With PBE+D3(BJ), we obtain for a neutral nitrogen vacancy (next to 3 Ga and 1 In) in AlGaInN₃ [P3m1, #156] (24-atom supercell, elemental reference states) (remark: doubtful: it includes the strain energy of another functional's geometry) a formation enthalpy of 2.63 eV.